DFT results

Crystal  Symmetry  Case  Method  Result
BaGa₂As₂  P2/m, #10  temperature: 600, doping: 19  r²SCAN  complexity factor with 10¹⁹ electrons per cm³ at 600 K 2.4; ratio of the best axis's peak power factor with electrons at 600 K to the worst axis's at that doping 9.6; complexity factor with 10¹⁹ holes per cm³ at 600 K 1.0; ratio of the best axis's peak power factor with holes at 600 K to the worst axis's at that doping 4.8; two-signed Seebeck coefficient at 600 K 90 μV/K
Zn₂MnTa₂O₈  C2/c, #15  -  r²SCAN  largest atomic moment 4.17 μB; magnetisation 0.00 T; lead of parallel spins over the best other order -9 meV per magnetic atom